Q: What does optB88-vdW//PBE0-D3(BJ) give for the gas-phase reaction SiCl3F → SiCl2F + Cl?
A: The ΔH_298K of reaction is 442.4 kJ/mol.

Task: estimate the B3LYP-D4/C-PCM result for the aqueous oxidation of the Si-Si bond of SiH2F-SiH3 (a cluster model of silicon) by H2O2 (3 further explicit waters, etchant at 1 mol/L, multistep oxidation) (remark: this method missed its lab check).
Answer: free energy difference at 25 °C between the two points that fix the ωB97M-V barrier (upper minus lower) 77.7 kJ/mol

Task: estimate the TASK result for oxygen interstitial near the heterointerface of an amorphous SiO2 film on amorphous InGaZnO4 (in a-InGaZnO4, 6.2 Å from interface 2, bonded to 1 In, 1 O and 1 Zn for q = +2, to 2 Ga, 1 In and 1 Zn for q = -2) (remark: one site in one model; the defect moves or rebonds away from this site; the same calculation in HSE06 missed its lab check).
Answer: effective Hubbard correlation energy U of the defect at charge 0 0.87 eV

Q: What does r2SCAN+rVV10 give for tin at the selenium position in monoclinic As2Se3 (4e Wyckoff site, 2 As neighbours, mean distance 2.41 Å)?
A: The Sn–As nearest-neighbour bond length for charge -1 is 2.72 angstrom, the Sn displacement from the ideal lattice site, charge state -1 is 0.23 angstrom, the Sn–As nearest-neighbour bond length for charge -2 is 2.75 angstrom and the Sn displacement from the ideal lattice site, charge state -2 is 0.57 angstrom.

Q: What does HSE06 hybrid DFT give for Si-doped m-HfO2 (P21/c), 3.12 cat% Si (zero stress, one Hf31SiO64 special quasirandom structure (SQS)) (remark: not checked against measurements)?
A: The calculated bandgap energy (counting any defect levels) is 5.7 eV.

Q: What does r2SCAN+rVV10 on r2SCAN geometries give for an extra Zn atom in amorphous SiOₓ with x = 1.75 (q = 0 e, averaged over the simulation cells) (remark: not checked against measurements; the glass is a bond-switching model)?
A: The E_m (10 Å, from lowest-energy site) is 1.12 eV.

Task: estimate the r2SCAN + T-matrix and Boltzmann transport result for palladium at the aluminum position in corundum (Al2O3) (N_defect = 1e20 cm^-3, charge state +1, free-carrier scattering omitted) (remark: this method missed its lab check on dopants that give free carriers; the defect's scattering is probably a little low).
Answer: lattice thermal conductivity perpendicular to the c axis at 300 K 30.8 W/(m·K) and lattice thermal conductivity along the c axis at 300 K 31.7 W/(m·K)

Task: estimate the LC-ωPBE-D3(BJ)/SMD//B3LYP-D4 result for the aqueous scission of the yttrium–oxygen bond in Y(OH)F(H2O)-OY(OH)2(H2O) (a molecular model for Y2O3) by HF in the presence of H3O⁺ (microsolvated by 3 additional H2O, c(preassociated etchant) = 1 mol/L, entering ligand first adds to the metal center) (remark: this method missed its lab check; rough, as its top isn't a saddle; the metal has fewer neighbors than in many solids, so may react far more easily than its film; the metal may hold too few waters; ωB97M-V's barriers on metals are below measured ones; forms with a further bridge, which can be much lower, were left out).
Answer: Gibbs free energy barrier at 25 °C (largest rise from the reactants or any preceding minimum) 48.1 kJ/mol and base-10 logarithm of the per-bond Eyring rate in s⁻¹ at 25 °C and a pre-associated etchant concentration of 1 mol L⁻¹ 4.4